Crystal & Space group & System & Functional & Result \\
\hline
PdTeSe & C2/m, No. 12 & +1.5% [010] uniaxial strain & PET-OMat-S (machine-learned potential) & strain-induced change in total energy 1.217 meV per atom; stress along the uniaxial loading direction (positive for tension) 1.177 GPa \\
GaTe & - & two-dimensional structure & PBE & mean in-plane stiffness (2D Young's modulus) 52.83 N/m \\